Calculated properties

With hybrid DFT (HSE06), we obtain for a nanosheet of rhombohedral MoS<sub>2</sub> (1-layer) (remark: doubtful: the step to a band edge, which was taken from another method's bands, may not hold here) an electron affinity of 3.93 eV. Experiment gives MoS2 (P63/mmc) an electron affinity of 4 eV.

Calculations on the B1 AgCl(110) surface (t<sub>film</sub> = 9.6 Å) with DFT-PBE yield an electron affinity of 4.53 eV. Measurements on AgCl (Fm-3m) find an electron affinity of 3 eV.

With DFT-PBE, we obtain for the (11-20) surface of Al3P2As (P3m1) (3.9 Å film) an electron affinity of 3.76 eV.

With r2SCAN+rVV10, we obtain for a sheet of Sb2Ge3O9 (P63/m) (1 layer) an electron affinity of 1.97 eV.

With PBEsol+D3(BJ), we obtain for a nanosheet of ordered GaSe<sub>0.5</sub>S<sub>0.5</sub> (R3m, rhombohedral) (1-layer) (remark: doubtful) an electron affinity of 3.90 eV.

With DFT-PBE, we obtain for the rutile SnO<sub>2</sub>(001) surface (P4<sub>2</sub>/mnm, tetragonal) (t<sub>film</sub> = 4.9 Å) an electron affinity of 5.81 eV. Experimentally, SnO2 (P42/mnm) has an electron affinity of 4.9 eV.

With DFT-PBEsol, we obtain for the Zr<sub>4</sub>CAs<sub>4</sub>(100) surface (I4/mmm, tetragonal) (t<sub>film</sub> = 9.3 Å) an electron affinity of 4.21 eV.

Calculations on the (10-11) surface of ilmenite-type NaNbO3 (R-3) (4.4 Å film) with DFT-PBE yield an electron affinity of 2.32 eV.